Calculated properties

1. EuH2B2O5 (Cm): r²SCAN formation energy from the elements -2.31 eV/atom
2. Na₆Ga₅As₅O₃ (R3m): r²SCAN formation energy from the elements -0.99 eV/atom
3. ZrPO4 (I41/amd): r²SCAN formation energy from the elements -2.80 eV/atom
4. TiPdSn (Pnma), no spin: r²SCAN formation energy from the elements -0.49 eV/atom